Computed values

Q: What does rev-vdW-DF2 give for hexafluorobutadiene adsorbed on bare Co(0001) (coverage 1.19 per nm², intact)?
A: The shortest bond from adsorbate C to surface Co is 1.94 Å.